Calculated properties

Q: What does r2SCAN give for hafnium molybdenum nitride (HfMoN$_2$) [P$\bar{6}$m2] (in the HfNbN$_2$ lattice)?
A: The resistivity times mean free path, ρλ (in the basal plane) is 11.26 10⁻¹⁶ Ω m² and the resistivity times mean free path, ρλ (along c) is 12.85 10⁻¹⁶ Ω m².